Ti2I3Br3 in Amm2
functional: LDA
density of states N(E) averaged over approximately EF ± 0.2 eV: 0.820 states/eV per atom

Ru9Pt in P-6m2, at 2.5 GPa
functional: PBEsol
density of states N(E) averaged over approximately EF ± 0.2 eV: 0.843 states/eV per atom

WPd3Rh5 in Imm2
functional: r2SCAN
density of states N(E) averaged over approximately EF ± 0.2 eV: 0.947 states/eV per atom

CoCu in P-3m1, at 10 GPa
functional: LDA
density of states N(E) averaged over approximately EF ± 0.2 eV: 0.773 states/eV per atom
spin polarization near the Fermi level: -53.75 %
maximum atom-resolved spin moment: 1.613 μ_B

W3Pb in Pm-3n, +1.5% biaxial strain in the (111) plane
functional: PBEsol
density of states N(E) averaged over approximately EF ± 0.2 eV: 0.580 states/eV per atom
energy relative to the unstrained structure: 6.329 meV/atom
average in-plane stress (tensile positive): 3.908 GPa

Sb2STe2 in Imm2, on the lattice of Ga2STe2
functional: r²SCAN+D3(BJ)
density of states N(E) averaged over approximately EF ± 0.2 eV: 0.418 states/eV per atom

Hf2S in P63/mmc, +2.25% shear strain between [0001] and [11-20]
functional: SOGGA
remark: doubtful
density of states N(E) averaged over approximately EF ± 0.2 eV: 0.445 states/eV per atom

CoCuO4 in Cmmm
functional: HSE06
density of states N(E) averaged over approximately EF ± 0.2 eV: 0.133 states/eV per atom
spin polarization near the Fermi level: -100 %
maximum atom-resolved spin moment: 1.112 μ_B

Pd3InSn2 in P6/mmm
functional: WC
density of states N(E) averaged over approximately EF ± 0.2 eV: 0.277 states/eV per atom

Zr3O in R-3c, +1.5% uniaxial strain along [11-20]
functional: r2SCAN
density of states N(E) averaged over approximately EF ± 0.2 eV: 0.389 states/eV per atom
energy relative to the unstrained structure: 1.831 meV/atom
uniaxial stress σ (positive in tension): 2.162 GPa

Zr2Nb2Ge3 in C2/m, +2.25% biaxial strain in the (001) plane, other dimensions held
functional: r2SCAN
density of states N(E) averaged over approximately EF ± 0.2 eV: 0.419 states/eV per atom
energy relative to the unstrained structure: 16.30 meV/atom
average in-plane stress (tensile positive): 5.948 GPa

CrAu7 in P4/mmm
functional: r2SCAN
density of states N(E) averaged over approximately EF ± 0.2 eV: 0.274 states/eV per atom
spin polarization near the Fermi level: -10.59 %
maximum atom-resolved spin moment: 3.950 μ_B

Fe2PtNi3 in P4/mmm, -2.4% biaxial strain in the (001) plane
functional: AM05
density of states N(E) averaged over approximately EF ± 0.2 eV: 0.984 states/eV per atom
spin polarization near the Fermi level: -42.22 %
maximum atom-resolved spin moment: 2.570 μ_B

LaZrAgN in Cmcm
functional: r²SCAN-L
density of states N(E) averaged over approximately EF ± 0.2 eV: 0.584 states/eV per atom

Zr2Al3Ni in R-3m
functional: PBEsol
density of states N(E) averaged over approximately EF ± 0.2 eV: 0.998 states/eV per atom

PdGeSe4 in P2/m
functional: rev-vdW-DF2
density of states N(E) averaged over approximately EF ± 0.2 eV: 0.291 states/eV per atom

monoclinic niobium(IV) telluride in C2/m, +1.5% uniaxial strain along [010]
functional: SCAN
density of states N(E) averaged over approximately EF ± 0.2 eV: 0.407 states/eV per atom

TiSnPtTe6 in Cm
functional: vdW-DF3-opt1
density of states N(E) averaged over approximately EF ± 0.2 eV: 0.386 states/eV per atom

Fe5Si in P4/mmm
functional: PBEsol
remark: doubtful: it relaxed to a cell whose proportions differ from the given one's by over 8%
density of states N(E) averaged over approximately EF ± 0.2 eV: 1.042 states/eV per atom
spin polarization near the Fermi level: 41.51 %
VRH shear modulus G: 104.4 GPa
Young's modulus (Voigt–Reuss–Hill average): 269.4 GPa
elastic constant C11: 284.0 GPa
elastic constant C12: 166.5 GPa

RuAg3Co2 in P3m1
functional: rSCAN
density of states N(E) averaged over approximately EF ± 0.2 eV: 0.653 states/eV per atom
spin polarization near the Fermi level: -50.68 %
maximum atom-resolved spin moment: 2.176 μ_B

Hf2CrAg in P4/mmm
functional: WC
density of states N(E) averaged over approximately EF ± 0.2 eV: 0.942 states/eV per atom
average Fermi velocity: 3.190 10⁵ m/s

Mn3Fe in P63/mmc
functional: PBEsol
density of states N(E) averaged over approximately EF ± 0.2 eV: 1.230 states/eV per atom

PbWS2Se2 in C2/m
functional: r²SCAN+rVV10
density of states N(E) averaged over approximately EF ± 0.2 eV: 0.385 states/eV per atom

AsP3 in R3m
functional: rev-vdW-DF2
density of states N(E) averaged over approximately EF ± 0.2 eV: 0.174 states/eV per atom
average Fermi velocity: 6.570 10⁵ m/s

CoNiSi in P63/mmc
functional: SCAN
remark: doubtful: the average over energy may be far from the value at the Fermi level itself, and can even change the other way
density of states N(E) averaged over approximately EF ± 0.2 eV: 0.709 states/eV per atom

La2Fe2CSi2 in C2/m
functional: r2SCAN
density of states N(E) averaged over approximately EF ± 0.2 eV: 0.433 states/eV per atom

CsZn4Bi2As in P4/mmm
functional: AM05
density of states N(E) averaged over approximately EF ± 0.2 eV: 0.274 states/eV per atom

Zr4NbN4 in I4/m
functional: r2SCAN
density of states N(E) averaged over approximately EF ± 0.2 eV: 0.320 states/eV per atom
VRH shear modulus G: 139.9 GPa
Young's modulus (Voigt–Reuss–Hill average): 350.5 GPa
elastic constant C11: 449.2 GPa
elastic constant C12: 167.9 GPa
elastic constant C13: 108.5 GPa

Nb5Te2 in I4/mmm, -1% biaxial strain in the (001) plane
functional: r²SCAN+D3(BJ)
density of states N(E) averaged over approximately EF ± 0.2 eV: 0.799 states/eV per atom
energy relative to the unstrained structure: 3.520 meV/atom
average in-plane stress (tensile positive): -2.403 GPa

HfTiMo2Si4 in Pmm2, at 6 GPa
functional: PBEsol
density of states N(E) averaged over approximately EF ± 0.2 eV: 0.415 states/eV per atom

Sr2IrPtGa4 in Amm2, +1.5% biaxial strain in the (001) plane, other dimensions held
functional: LDA
density of states N(E) averaged over approximately EF ± 0.2 eV: 0.442 states/eV per atom

Fe3ZnCd2 in P4/mmm
functional: TASK
density of states N(E) averaged over approximately EF ± 0.2 eV: 0.470 states/eV per atom
spin polarization near the Fermi level: -49.79 %
maximum atom-resolved spin moment: 3.073 μ_B